Simulation summary

With PET-MAD-S 1.6 (machine-learned potential), we obtain for HfTiNbN3 (hafnium titanium niobium nitride) (Imm2, no. 44) (shear strain of +1.5% between the [010] and [100] directions) an E_strained − E_unstrained of 0.584 meV/atom and a τ of 1.122 GPa. With BLYP, we obtain for cubic cesium silver antimony chloride (shear strain of +5.4% between the [110] and [001] directions) an E_strained − E_unstrained of 2.341 meV/atom and a τ of 0.397 GPa. With PBEsol, we obtain for In3As2Sb (P3m1, no. 156) ([11-20] axis strained uniaxially by +0.75%) an E_strained − E_unstrained of 0.189 meV/atom and a longitudinal stress in uniaxial tension (+) or compression (−) of 0.373 GPa. With PBE, we obtain for orthorhombic perovskite BTO (biaxially strained by -2.4% in the (001) plane) an E_strained − E_unstrained of 15.68 meV/atom and a half-trace of the in-plane stress tensor (compression negative) of -8.098 GPa. With PET-OMat-S (machine-learned potential), we obtain for intermetallic Ru4IrNi3 (Fmm2, no. 42) (-3% biaxial strain parallel to (010), zero out-of-plane strain) an E_strained − E_unstrained of 48.11 meV/atom and a half-trace of the in-plane stress tensor (compression negative) of -21.78 GPa. With MACE-MPA-0 (machine-learned potential), we obtain for Fe2CoPt (Pmm2) (+0.8% biaxial strain in the (001) plane) an E_strained − E_unstrained of 0.411 meV/atom and a half-trace of the in-plane stress tensor (compression negative) of 0.628 GPa. With PET-OMat-S (machine-learned potential), we obtain for Zn4InGaO7 (zinc indium gallium oxide) (P63/mmc, no. 194) (biaxially strained by +1.2% in the (0001) plane) an E_strained − E_unstrained of 2.579 meV/atom and a half-trace of the in-plane stress tensor (compression negative) of 2.741 GPa. Calculations on a sheet of GaTe (+4% uniaxial strain in its plane, at right angles to a shortest lattice vector) with PBEsol+D3 (remark: doubtful: it includes the strain energy of another functional's geometry) yield an E_strained − E_unstrained of 10.22 meV/atom. With PET-MAD-S 1.6 (machine-learned potential), we obtain for ordered In0.5Al0.5Sb (P-4m2, no. 115) ([100] axis strained uniaxially by +0.5%) an E_strained − E_unstrained of 0.141 meV/atom and a longitudinal stress in uniaxial tension (+) or compression (−) of 0.296 GPa. With SevenNet-0 (machine-learned potential), we obtain for intermetallic AgIn2Sn2 (I4mm, no. 107) (-2.25% biaxial strain parallel to (001), zero out-of-plane strain) an E_strained − E_unstrained of 7.945 meV/atom and a half-trace of the in-plane stress tensor (compression negative) of -2.343 GPa. With SevenNet-l3i5 (machine-learned potential), we obtain for intermetallic TiCoIrAl (Pmmm, no. 47) (biaxially strained by +1% in the (010) plane) an E_strained − E_unstrained of 2.400 meV/atom and a half-trace of the in-plane stress tensor (compression negative) of 2.780 GPa. Calculations on an ultrathin sheet of SnPt3S2Se6 (uniaxial strain εxx = -0.8%, x ∥ shortest lattice vector) with GFN1-xTB (tight binding) yield an E_strained − E_unstrained of 0.404 meV/atom and an in-plane uniaxial stress (+ tensile, − compressive) of -0.410 N/m. Calculations on layered alpha-lithium aluminum oxide (biaxially strained by +1.2% in the (0001) plane) with PBEsol+D3 yield an E_strained − E_unstrained of 3.449 meV/atom and a half-trace of the in-plane stress tensor (compression negative) of 5.675 GPa. Calculations on Ba3AsPO8 (R3m, no. 160) ([0001] axis strained uniaxially by +4.5%) with r²SCAN (remark: doubtful) yield an E_strained − E_unstrained of 9.904 meV/atom. Calculations on BaSrHf2O6 (barium strontium hafnium oxide) (P4/mmm, no. 123) ([110] axis strained uniaxially by -1%) with r²SCAN yield an E_strained − E_unstrained of 1.239 meV/atom and a longitudinal stress in uniaxial tension (+) or compression (−) of -2.658 GPa. Calculations on LaAgO2 (lanthanum silver oxide) (P-6m2, no. 187) (biaxially strained by -1.5% in the (0001) plane) with PW91 (remark: doubtful: it includes the strain energy of another functional's geometry) yield an E_strained − E_unstrained of 3.252 meV/atom. With PET-OMat-S (machine-learned potential), we obtain for a sheet of IrAsI (+3% biaxial strain in its plane) an E_strained − E_unstrained of 16.29 meV/atom and a mean in-plane stress (σxx + σyy)/2 (negative in compression) of 1.887 N/m. Calculations on Sr2PdO3 (strontium palladium oxide) (Immm, no. 71) ([001] axis strained uniaxially by +1%) with r²SCAN yield an E_strained − E_unstrained of 1.005 meV/atom and a longitudinal stress in uniaxial tension (+) or compression (−) of 2.244 GPa. Calculations on an ultrathin sheet of ScVTe10 (scandium vanadium telluride) (ε_biax = +1.6% in plane) with PET-OMat-S (machine-learned potential) yield an E_strained − E_unstrained of 3.883 meV/atom and a mean in-plane stress (σxx + σyy)/2 (negative in compression) of 0.845 N/m. Calculations on Cs2Sn2Cl3Br3 (P4mm, no. 99) (biaxially strained by -0.8% in the (110) plane) with PET-OMAD-S+D3(BJ) (machine-learned potential) yield an E_strained − E_unstrained of 0.581 meV/atom and a half-trace of the in-plane stress tensor (compression negative) of -0.344 GPa. Calculations on SiGeN2O (Cc) (+2% uniaxial strain along [100]) with PET-MAD-S 1.6+D3(BJ) (machine-learned potential) yield an E_strained − E_unstrained of 3.270 meV/atom and a longitudinal stress in uniaxial tension (+) or compression (−) of 4.211 GPa. Calculations on ordered Hf0.5Zr0.5Se2 (Pc, no. 7) (biaxially strained by +1% in the (010) plane) with PBE yield an E_strained − E_unstrained of 1.744 meV/atom and a half-trace of the in-plane stress tensor (compression negative) of 1.287 GPa. With PET-OMAD-S (machine-learned potential), we obtain for ordered CdSe0.5Te0.5 (P3m1, no. 156) ([1-100] axis strained uniaxially by -1%) an E_strained − E_unstrained of 0.345 meV/atom and a longitudinal stress in uniaxial tension (+) or compression (−) of -0.359 GPa. With PET-MAD-S 1.6 (machine-learned potential), we obtain for intermetallic W4Mo3 (Fmm2, no. 42) ([010] axis strained uniaxially by -1%) an E_strained − E_unstrained of 1.460 meV/atom and a longitudinal stress in uniaxial tension (+) or compression (−) of -2.932 GPa. Calculations on InGaAsSb (Pmm2, no. 25) (biaxially strained by -3% in the (001) plane) with LAK yield an E_strained − E_unstrained of 15.50 meV/atom and a half-trace of the in-plane stress tensor (compression negative) of -2.755 GPa. Calculations on alpha-lithium nitride (uniaxial ε_[0001] = +1%, ε⊥ = 0) with BLYP yield an E_strained − E_unstrained of 0.464 meV/atom and a longitudinal stress in uniaxial tension (+) or compression (−) of 1.392 GPa. Calculations on InGa2N3 (P3m1) (+2.25% shear strain between [11-20] and [0001]) with PBEsol yield an E_strained − E_unstrained of 1.279 meV/atom and a τ of 1.443 GPa. Calculations on WP (tungsten phosphide) (P-6m2, no. 187) (biaxially strained by +3% in the (0001) plane) with PET-OMat-S (machine-learned potential) yield an E_strained − E_unstrained of 30.09 meV/atom and a half-trace of the in-plane stress tensor (compression negative) of 10.42 GPa. Calculations on ordered AlP0.5As0.5 (R3m, no. 160) (+3% biaxial strain parallel to (0001), zero out-of-plane strain) with MACE-MPA-0 (machine-learned potential) yield an E_strained − E_unstrained of 25.08 meV/atom and a half-trace of the in-plane stress tensor (compression negative) of 5.715 GPa. Calculations on delafossite PtCoO2 (+1.5% biaxial strain parallel to (11-20), zero out-of-plane strain) with PET-OMAD-S (machine-learned potential) yield an E_strained − E_unstrained of 9.130 meV/atom and a half-trace of the in-plane stress tensor (compression negative) of 9.377 GPa. With MACE-MPA-0 (machine-learned potential), we obtain for intermetallic YGa2 (P6/mmm, no. 191) (uniaxial ε_[0001] = +3%, ε⊥ = 0) an E_strained − E_unstrained of 4.949 meV/atom and a longitudinal stress in uniaxial tension (+) or compression (−) of 2.541 GPa. Calculations on Al3P2As (P3m1, no. 156) (biaxially strained by -2.4% in the (0001) plane) with GFN1-xTB (tight binding) yield an E_strained − E_unstrained of 12.18 meV/atom and a half-trace of the in-plane stress tensor (compression negative) of -3.952 GPa.